Calculated properties

According to BEEF-vdW, P substituting for Se (site 2 of 2) in V2CrS4Se2 [P3m1] (1 in 8) (remark: doubtful: the moment doesn't fit the electron count, so bands are partly filled on this k-mesh) has a theoretical E_gap (HOMO-LUMO) of 0.000 eV.
At the rVV10 level, Ti2Sn3S8Se2 [P3m1] (remark: doubtful: the smearing may have much effect on the result) shows a theoretical E_gap (HOMO-LUMO) of 0.052 eV.
According to DFT-HSE06, selenium-site phosphorus (site 4 of 4) in SnSb4Se7 [P-3m1] (1/28 substitution) has a theoretical E_gap (HOMO-LUMO) of 0.000 eV.
At the HISS level, zinc-site lithium (next to 4 S) in Mg2Zn2S3Se [R3m] (1/8 substitution) shows a theoretical E_gap (HOMO-LUMO) of 0.000 eV.